gaseous AlC9H23N2O, the monomer of Al2(C7H17N2O)2(Me)4 (C7H17N2O has SMILES CN(C)CC([O-])CN(C)C) (from the crystal with space group P-1, 1 formula unit per primitive cell, hypothetical packing copied from the In analogue, an ordered model of a disordered crystal) was studied in rev-vdW-DF2, where its dipole moment equals 4.71 D.
Within ωB97X-D3(BJ), gaseous Cu(HCOO) is found to have a dipole moment of 3.30 D.
Within rev-vdW-DF2, gaseous NbBr5, the monomer of Nb2Br10 (from the crystal with space group P-1, 1 formula unit per primitive cell) is found to have a dipole moment of 0.00 D and a lowest harmonic vibrational frequency of 33 1/cm.
gaseous Ge(MeCp)2 was studied in PBE0-D3(BJ), where its dipole moment equals 0.66 D, its energy of the highest-lying occupied molecular orbital equals -6.01 eV, its calculated energy difference between the LUMO and the HOMO equals 5.54 eV, its ZPE correction to the electronic energy equals 581.8 kJ/mol, its standard molar entropy at 298 K equals 491 J/(mol K) and its harmonic frequency of the mode with the highest IR intensity equals 803 1/cm.
gaseous IrI(CO)2 (name: dicarbonyliodoiridium) was studied in ωB97M-V without VV10//ωB97X-D3(BJ), where its dipole moment equals 0.90 D.
Within ωB97M-V without VV10//ωB97X-D3(BJ), gaseous SeCl4 (name: selenium tetrachloride) is found to have a dipole moment of 0.30 D.
gaseous OsO3 (name: osmium trioxide) was studied in ωB97M-V without VV10//ωB97X-D3(BJ), where its dipole moment equals 0.00 D and its mean electronic polarisability at zero frequency equals 6.50 Å3.
Within scalar-relativistic r²SCAN, a neutral Li atom interacting with a neutral Ne atom in vacuum (lowest electronic state found, positive if the Ne end is positive) is found to have an electric dipole moment μ(r = 0.25 Å) of -0.79 D, an electric dipole moment μ(r = 0.3 Å) of -1.12 D, an electric dipole moment μ(r = 0.35 Å) of -1.31 D, an electric dipole moment μ(r = 0.4 Å) of -1.38 D, an electric dipole moment μ(r = 0.45 Å) of -1.38 D and an electric dipole moment μ(r = 0.5 Å) of -0.90 D.
Within PBE0-D3(BJ), gaseous [Ga(SiH3)3]2 is found to have a dipole moment of 0.22 D, an energy of the highest-lying occupied molecular orbital of -7.20 eV, a calculated energy difference between the LUMO and the HOMO of 5.05 eV, a ZPE correction to the electronic energy of 388.3 kJ/mol, a standard molar entropy at 298 K of 645 J/(mol K) and a harmonic frequency of the mode with the highest IR intensity of 846 1/cm.
Within PBE0-D3(BJ), gaseous [Al(OiPr)3]2 is found to have a dipole moment of 0.02 D, an energy of the highest-lying occupied molecular orbital of -7.31 eV, a calculated energy difference between the LUMO and the HOMO of 7.07 eV, a ZPE correction to the electronic energy of 1563.4 kJ/mol, a standard molar entropy at 298 K of 889 J/(mol K) and a harmonic frequency of the mode with the highest IR intensity of 1212 1/cm.
Within PBE0-D3(BJ), gaseous Te(OiPr)2 is found to have a dipole moment of 0.17 D, an energy of the highest-lying occupied molecular orbital of -5.97 eV, a calculated energy difference between the LUMO and the HOMO of 4.70 eV, a ZPE correction to the electronic energy of 514.9 kJ/mol, a standard molar entropy at 298 K of 461 J/(mol K) and a harmonic frequency of the mode with the highest IR intensity of 1140 1/cm.
gaseous Ta(iPr)F4 (name: tetrafluoro(isopropyl)tantalum) was studied in ωB97M-V without VV10//ωB97X-D3(BJ), where its dipole moment equals 2.38 D.
Within ωB97M-V without VV10//ωB97X-D3(BJ), gaseous CuF (name: copper monofluoride) is found to have a dipole moment of 5.33 D.
gaseous [GaCl2I]2 was studied in PBE0-D3(BJ), where its dipole moment equals 1.47 D, its energy of the highest-lying occupied molecular orbital equals -8.22 eV, its calculated energy difference between the LUMO and the HOMO equals 5.87 eV, its ZPE correction to the electronic energy equals 19.9 kJ/mol, its standard molar entropy at 298 K equals 521 J/(mol K) and its harmonic frequency of the mode with the highest IR intensity equals 278 1/cm.
Within ωB97M-V without VV10//ωB97X-D3(BJ), gaseous GeH2Br2 (name: dibromogermane) is found to have a dipole moment of 1.75 D.
Within scalar-relativistic r²SCAN, a neutral Na atom interacting with a neutral Si atom in vacuum (lowest electronic state found, positive if the Si end is positive) is found to have an electric dipole moment μ(r = 0.35 Å) of 1.11 D, an electric dipole moment μ(r = 0.4 Å) of 1.03 D, an electric dipole moment μ(r = 0.45 Å) of 0.78 D, an electric dipole moment μ(r = 0.5 Å) of 0.63 D, an electric dipole moment μ(r = 0.6 Å) of -1.71 D and an electric dipole moment μ(r = 0.7 Å) of -3.12 D.
Within ωB97M-V without VV10//ωB97X-D3(BJ), gaseous TiCl3(NC4H8) (name: trichloro(pyrrolidino)titanium) is found to have a dipole moment of 4.68 D.
Within ωB97M-V without VV10//ωB97X-D3(BJ), gaseous Al(CH2SiMe3)Cl2 (name: dichloro(trimethylsilylmethyl)aluminium) is found to have a dipole moment of 2.80 D.
Within PBE0-D3(BJ), gaseous Si(OMe)3(dmae) (dmae: 2-dimethylaminoethoxo) is found to have a dipole moment of 1.19 D, an energy of the highest-lying occupied molecular orbital of -6.19 eV, a calculated energy difference between the LUMO and the HOMO of 6.00 eV, a ZPE correction to the electronic energy of 720.3 kJ/mol, a standard molar entropy at 298 K of 572 J/(mol K) and a harmonic frequency of the mode with the highest IR intensity of 1156 1/cm.
gaseous RhH(SiH3)Cl(PF3)2 was studied in ωB97X-D3(BJ), where its dipole moment equals 3.08 D.
Within scalar-relativistic r²SCAN, a neutral O atom interacting with a neutral Cs atom in vacuum (lowest electronic state found, positive if the Cs end is positive) is found to have an electric dipole moment μ(r = 0.2 Å) of 3.41 D, an electric dipole moment μ(r = 0.25 Å) of 2.72 D, an electric dipole moment μ(r = 0.3 Å) of 4.45 D, an electric dipole moment μ(r = 0.35 Å) of 2.95 D, an electric dipole moment μ(r = 0.4 Å) of -0.73 D and an electric dipole moment μ(r = 0.45 Å) of 0.26 D.
gaseous N2 was studied in ωB97X-D3(BJ), where its dipole moment equals 0.00 D.
Within ωB97M-V without VV10//ωB97X-D3(BJ), gaseous Mo(CO)5(PF3) (name: pentacarbonyl(trifluorophosphine)molybdenum) is found to have a dipole moment of 0.62 D.
Within ωB97M-V without VV10//ωB97X-D3(BJ), gaseous ZrCl2(NMe2) (name: dichloro(dimethylamido)zirconium) is found to have a dipole moment of 3.46 D.